rev-vdW-DF2 predicts that a sheet of InGaSSe [Cm] (2 layers) (remark: doubtful) has an ionization energy of 6.0 eV.
Experimentally, SiO2 (amorphous) has an ionisation energy of 9.4 eV. HSE06@PBE predicts that the (001) facet of stishovite (SiO$_{2}$) [#136] (6.7 Å thick film) has an ionization energy of 8.3 eV.
HSE06 gives a 2D sheet of MoSe$_{2}$ an ionization energy of 5.8 eV.
PBEsol gives the LiNbO3-type LiTaO$_{3}$(11$\bar{2}$0) surface (7.7 Å thick film) an ionization energy of 7.1 eV.
PBE+D3 predicts that the (11-20) surface of Al3PAs2 [P3m1] (8.0 Å film) has an ionization energy of 5.3 eV.
r²SCAN predicts that the (101) surface of rutile GeO2 [P42/mnm] (9.7 Å film) has an ionization energy of 7.8 eV.
Measurements on BaO (Fm-3m) find an ionisation energy of 5 eV (photoemission threshold). LDA predicts that the rock-salt BaO(001) surface (11.0 Å thick film) has an ionization energy of 3.4 eV.
PBE+D3 gives the BGaAlP$_{3}$(010) surface [#44] (7.2 Å thick film) an ionization energy of 5.0 eV.
PBEsol predicts that the CdSiCS(11$\bar{2}$0) surface [#156] (10.0 Å thick film) has an ionization energy of 4.8 eV.
HSE06@PBE gives the Ga$_{5}$P$_{2}$As$_{3}$(100) surface [#44] (7.9 Å thick film) an ionization energy of 5.5 eV.
PBE gives the tetragonal YOCl(100) surface (3.9 Å thick film) an ionization energy of 7.2 eV.
As measured, ZnS (phase not stated) has an ionisation energy of 7.5 eV. revTPSS predicts that the wurtzite ZnS(11$\bar{2}$0) surface [#186] (11.3 Å thick film) has an ionization energy of 6.2 eV.
LDA predicts that the LaB$_{5}$C(110) surface [#99] (5.9 Å thick film) has an ionization energy of 5.1 eV.
PBE+D3 gives the Si$_{2}$GeSn(11$\bar{2}$0) surface [#160] (film thickness: 8.3 Å, termination: H) an ionization energy of 4.6 eV.
HSE06@PBE gives the LiAgF$_{2}$(100) surface [#31] (9.4 Å thick film) an ionization energy of 7.5 eV.
HSE06@PBE predicts that the (100) surface of ZrO2 [P42/nmc] (5.4 Å film) has an ionization energy of 5.9 eV.